Task: estimate the r2SCAN (on a learned potential's structures, which DFT didn't relax again where its forces were small, with any size correction from that potential's own relaxations) result for TiWC2 (space group P63/mmc) (ion: Cu, by: interstitial, directions: 1).
Answer: migration barrier for interstitial Cu 1.84 eV